Simulation summary

| formula | space group | system | method | remark | result |
|---|---|---|---|---|---|
| tetragonal MnFeNi | I4mm | - | r²SCAN | - | N(E) within ~0.4 eV of E$_{F}$ 0.787 states/eV per atom; DOS spin polarization near E$_{F}$ -9.92 %; largest on-site spin moment 3.121 Bohr magnetons |
| orthorhombic TaW$_{2}$ | Fmmm | - | PW91 | - | N(E) within ~0.4 eV of E$_{F}$ 0.478 states/eV per atom |
| trigonal RuCoNi | P3m1 | - | PBEsol | - | N(E) within ~0.4 eV of E$_{F}$ 1.479 states/eV per atom; DOS spin polarization near E$_{F}$ -19.83 %; largest on-site spin moment 1.540 Bohr magnetons |
| InS (indium monosulfide) | - | sheet | revPBE | - | E$_{vac}$ − E$_{CBM}$ 4.40 eV |
| trigonal Cd$_{2}$STe | P3m1 | - | PBE | doubtful: the gap is so narrow that the bands may be crossed or inverted | computed band gap 0.04 eV |
| PtClBr | - | sheet, two layers, turned 180°, Br over Pt | PBE+D3(BJ) | doubtful | workfunction 5.22 eV |
| PbI$_{2}$ (lead(II) iodide) | - | sheet, two layers, turned 180°, I over a deeper I | revPBE+D3 | - | E$_{vac}$ − E$_{CBM}$ 3.73 eV |
| CdMg3Se4 | Cm | - | PBEsol | - | atomic volume 26.7 Å³/atom |
| tetragonal Sr$_{2}$TiRuO$_{6}$ | P4/mmm | - | PBE | - | atomic volume 12.3 Å³/atom |
| orthorhombic CdZnSeS | Pmm2 | 1 + 1 superlattice | MACE-MPA-0 (machine-learned potential) | - | atomic volume 24.8 Å³/atom |
| Hf$_{2}$N$_{2}$IBr | - | sheet, two layers, turned 180°, I over N | PBE+D3(BJ) | doubtful | E$_{vac}$ − E$_{CBM}$ 4.73 eV |
| LaGdPt2Bi2 | P-4m2 | 1 + 1 superlattice | PET-OMat-S (machine-learned potential) | - | atomic volume 27.1 Å³/atom |
| GaSe (gallium selenide) | - | sheet, two layers, parallel, Se over Se | LDA | - | E$_{vac}$ − E$_{CBM}$ 4.34 eV |
| bulk Janus 3R-MoSSe | - | - | optB88-vdW | - | orientationally averaged effective hole mass (harmonic average) 0.846 m_e |
| cubic AgTaO$_{3}$ (silver tantalate) | Pm-3m | - | PBEsol | - | heat of formation -2.02 eV atom⁻¹ |
| C (carbon) | - | sheet, two layers, parallel, C over a hollow | HSE03 | doubtful | workfunction 4.32 eV |
| rhombohedral LaYCF | R-3m | 2 + 2 superlattice | PBEsol | - | computed band gap 0.00 eV |
| ZrTiBr$_{2}$ | - | sheet | LDA | - | N(E) within ~0.2 eV of E$_{F}$ 0.604 states/eV per atom |
| Bi$_{2}$S$_{3}$ (bismuth(III) sulfide) | - | sheet, two layers, parallel, S over a deeper S | SCAN | - | E$_{vac}$ − E$_{CBM}$ 5.32 eV |
| WSTe | - | sheet | r2SCAN+rVV10 | doubtful | VBM depth below vacuum 4.49 eV |
| CdZnAsI | R3m | - | PBEsol | - | computed band gap 0.00 eV |
| PtSe$_{2}$ (platinum diselenide) | - | sheet | PBE+D3(BJ) | - | cell parameter a 3.703 Å; average nearest-neighbor distance 2.517 Å; z$_{max}$ − z$_{min}$ of the atomic positions 2.657 Å |
| orthorhombic Al$_{2}$Ga$_{2}$PAs$_{2}$Sb | Amm2 | 1 + 1 superlattice | PBE | - | G$_{Hill}$ 38.03 GPa; Young's modulus (Voigt–Reuss–Hill average) 94.58 GPa; maximum zone-centre phonon frequency ω$_{max}$ of the modelled cell 366.8 cm-1; Poisson's ratio (Hill) 0.244; empirically predicted hardness H$_{V}$ 5.742 GPa; polycrystalline longitudinal sound velocity 5.163 km s⁻¹ |
| tetragonal Sr$_{2}$HfTaO$_{6}$ | P4/mmm | 1 + 1 superlattice | PBEsol | - | compression modulus 187 GPa |